Computed values

YB6 (Pm-3m) by SevenNet-l3i5 (machine-learned potential) => polycrystalline longitudinal elastic wave velocity v_l 8.037 km s⁻¹, transverse elastic wave velocity in the polycrystal 3.613 km s⁻¹, Debye temperature (elastic) 565.9 K [measured: Debye temperature 922 K]
Mg3PCl3 (Pm-3m, no. 221) by PET-OMat-S (machine-learned potential) => polycrystalline longitudinal elastic wave velocity v_l 6.486 km s⁻¹, transverse elastic wave velocity in the polycrystal 3.844 km s⁻¹, Debye temperature (elastic) 462.7 K
ordered Ba0.25Ca0.75 (Fm-3m, no. 225) by PBEsol => polycrystalline longitudinal elastic wave velocity v_l 3.329 km s⁻¹, transverse elastic wave velocity in the polycrystal 1.887 km s⁻¹, Debye temperature (elastic) 176.9 K
ordered In0.25Ga0.5Al0.25Sb (Pm, no. 6) by LDA => polycrystalline longitudinal elastic wave velocity v_l 4.159 km s⁻¹, transverse elastic wave velocity in the polycrystal 2.363 km s⁻¹, Debye temperature (elastic) 253.6 K
ZrSiO4 (F-43m) by MACE-MPA-0 (machine-learned potential) => polycrystalline longitudinal elastic wave velocity v_l 7.560 km s⁻¹, transverse elastic wave velocity in the polycrystal 2.717 km s⁻¹, Debye temperature (elastic) 318.0 K [measured: ZrSiO4 (zircon, I41/amd): transverse speed of sound 4.828 km/s (single crystal, 298 K, Hill average from single-crystal elastic constants, ultrasonic pulse); ZrSiO4 (zircon, metamict): longitudinal speed of sound 8.308 km/s (single crystal, 298 K, metamict (radiation-damaged), Hill average from single-crystal elastic constants, ultrasonic pulse), Debye temperature 607.5 K (single crystal, 298 K, from elastic constants, metamict (radiation-damaged), another sample, Hill average, ultrasonic pulse)]
ScAlO3 (P4/mbm, no. 127) by PBE => polycrystalline longitudinal elastic wave velocity v_l 9.305 km s⁻¹, transverse elastic wave velocity in the polycrystal 5.383 km s⁻¹, Debye temperature (elastic) 836.1 K [measured: ScAlO3 (Pnma): longitudinal speed of sound 9.25 km/s (polycrystal, bulk density 4.15 g/cm3); ScAlO3 (perovskite, Pnma): transverse speed of sound 5.72 km/s (isotropic aggregate)]
RuGe (Pm-3m, no. 221) by PBEsol => polycrystalline longitudinal elastic wave velocity v_l 5.705 km s⁻¹, transverse elastic wave velocity in the polycrystal 2.796 km s⁻¹, Debye temperature (elastic) 392.6 K
ZrC (Fm-3m, no. 225), lattice parameters set to NbC values by PET-OMat-S (machine-learned potential) => polycrystalline longitudinal elastic wave velocity v_l 9.444 km s⁻¹, transverse elastic wave velocity in the polycrystal 5.494 km s⁻¹, Debye temperature (elastic) 805.7 K [measured: unstrained ZrC (NaCl type, Fm-3m): Debye temperature 690 K (from elastic constants)]